DFT results

Task: estimate the r²SCAN result for Gd2SnS5 [Pbam].
Answer: electron effective mass 0.25 mₑ

Task: estimate the r2SCAN+rVV10 result for La₄Se₃ [R3̄m].
Answer: resistivity × MFP, worst axis 121 ×10⁻¹⁶ Ω m²